Calculated properties

## OH-terminated α-cristobalite SiO2(101) bearing 4.9 single Si–OH groups per square nanometer, Sb atom (in C10H28GeO2SbSi2; bonded to 2 Si and Ge) of the adsorbed product of the step O-Ge(OEt)3* + Sb(SiMe3)3 → O-Ge(OEt)2(Sb(SiMe3)2)* + SiMe3(OEt) (earlier: Ge(OEt)4 binds at O-H and loses OEt as EtOH), coverage 0.61 × 10¹⁴ cm⁻²
r2SCAN+rVV10 results
remark: the product may have lower forms
distance from Sb to its nearest bonded Si neighbour: 2.60 Å
maximum bond distance r_max(Sb–Si): 2.62 Å
Sb-Ge bond distance: 2.60 Å
height above the topmost non-hydrogen atom of the adsorbate-free surface: 3.7 Å